According to Boltzmann equation in r²SCAN, Cu2ThP2 (P-3m1) (temperature: 300) has a BTE-calculated mean phonon thermal conductivity κph at 300 K using the r²SCAN functional of 8.95 W/(m K), a smallest principal value of the lattice thermal conductivity tensor at 300 K calculated with the r²SCAN functional of 5.37 W/(m K), a r2SCAN anisotropy ratio (max/min) of the lattice thermal conductivity κL at 300 K of 2.0, a r2SCAN average phonon linewidth-to-frequency ratio at 300 K of 0.9 % and a wave-like tunneling fraction of the lattice thermal conductivity at 300 K from the Boltzmann transport equation with r2SCAN of 1 %.
At the r2SCAN level, BiAlB2O6 (R-3c) shows a static εr of 14.2.
At the r²SCAN+rVV10 level, Zn5Li4Si3 (Pmm2) shows a formation energy of -0.12 eV atom⁻¹.
According to r2SCAN, Sn6NiLu2 (Cmmm) has a formation energy of -0.30 eV atom⁻¹.
According to r²SCAN, from the Fermi surface, MnCsTe2 (I-4m2) has an average unscreened plasma frequency of 1.96 eV.
At the HSE06 level, AlMgLiO3 (C2/m) shows a calculated band gap Eg of 7.72 eV.
At the PBEsol level, orthorhombic MoCaO3 (wavelength: 633, thickness: 10) shows a smallest eigenvalue of the plasma frequency tensor of 3.68 eV, a middle principal plasma frequency normalised by the highest of 0.97, a transparency bandwidth above the lowest plasmon energy of 1.24 eV, a reflectance (633 nm) of 77 %, a localized surface plasmon resonance quality factor −ε1/ε2 at 633 nm of 3.55 and a L* of 67.
At the a calculation of effective masses (r²SCAN on HSE06's structure, without spin-orbit coupling) level, double perovskite MoZnBa2O6 shows a minimum eigenvalue of the hole effective-mass tensor of 1.03 m₀, a hole effective mass in the heaviest direction of 1.03 m₀, a VB1–VB2 splitting at the VBM of 0.36 eV, a smallest splitting between the lowest and next conduction bands near the conduction band minimum of 0.66 eV, a minimum splitting between the top two valence bands near the VBM of 0.00 eV and an energy separation between the CBM and the opposite-spin conduction band edge of 0.00 eV.
At the optB86b-vdW level, BaRu2P2 (I4/mmm) shows a formation energy of -0.96 eV atom⁻¹.
According to r²SCAN+rVV10, NiTe (P4/nmm) has a net spin moment of 0.00 Bohr magnetons per atom.
At the r2SCAN level, Li2CO3 (Cmc21) shows a formation energy of -2.00 eV atom⁻¹. As measured, Li2CO3 (C2/c) has a formation enthalpy of -1215.9 kJ/mol (298 K).
According to r2SCAN, K2Ge (I4/mcm) (nonmagnetic calculation) has an average volume per atom of 38.2 Å3/atom.
At the r²SCAN+rVV10 with independent particles and r²SCAN+rVV10's gap level, LiGeSbTe3 (Cc) (gap: own, wavelength: 589, thickness: 500) shows a variation of the optical absorption onset with polarisation of 0.39 eV, an α(589 nm) of 74.04 per μm, a photovoltaic efficiency limit for an absorber thickness of 500 nm of 15.9 % and an ion-clamped dielectric constant within the independent-particle approximation (IPA) of 30.32.
According to r²SCAN+rVV10, BaPoO3 (Pnma) has an average volume per atom of 16.8 Å3/atom.
According to r²SCAN+rVV10, ZnCdSi2As4 (I-4) has a density of 4.94 g/cm^3, an energy above the convex hull of competing phases of 11 meV/atom and a cohesive energy of 3.33 eV atom⁻¹.
According to r²SCAN+rVV10, NbKB2O6 (Cc) has a formation energy of -2.72 eV atom⁻¹.
At the r2SCAN level, Cu2MnP2 (P-4m2) shows an average volume per atom of 15.9 Å3/atom.
According to r2SCAN, Sr2ClF3 (P-3m1) (remark: without LO-TO splitting) has a highest-frequency Γ mode without LO–TO splitting of 350 cm^-1.
According to r2SCAN, Al2NiLi (Fm-3m) has an electrical resistivity due to phonon scattering at 300 K in the direction of highest conductivity, calculated with r²SCAN of 4.93 μΩ cm, a r2SCAN electrical resistivity anisotropy ratio (max/min) of 1, a ρph(77 K) from Ziman's formula with r2SCAN of 0.43 μΩ cm, a temperature coefficient of the phonon-limited resistivity at 300 K in r2SCAN of 0.41 % per K, a Drude relaxation time at 300 K (r2SCAN) of 20.6 fs and a Drude plasma frequency calculated with r2SCAN of 6.94 eV.
At the r2SCAN level, SnAlLiSe4 (I-4) shows a calculated band gap Eg of 2.29 eV.
According to HSE06, Pb4Ca2Se3Br6 (P-3m1) has a calculated band gap Eg of 1.36 eV.
At the r²SCAN+rVV10 level, MnH3AsO6 (P1) shows an average volume per atom of 8.7 Å3/atom.
According to r²SCAN+rVV10, SrGeSe2 (P21/c) has an orientation-averaged dn/dp of 51.99 10⁻³ per GPa, a maximum acousto-optic figure of merit M2 for longitudinal waves of 191.11 10⁻¹⁵ s³/kg and a Brillouin figure (n⁷p²/ρv)_max of 4325 10⁻⁹ m² s/kg.
According to r²SCAN+rVV10, PdCa2H5 (Cmmm) has a transport spin polarisation Pt (negative for minority spin) of 0.0 %, an rms Fermi velocity of 4.69 10⁵ m/s, a min. plasma freq. over all directions of 1.17 eV, a ρλ figure of merit of 64.7 10⁻¹⁶ Ω m², a resistivity–mean free path product along the most favorable axis of 48.6 10⁻¹⁶ Ω m² and a resistivity times electron mean free path along the axis where the product is largest of 141.4 10⁻¹⁶ Ω m².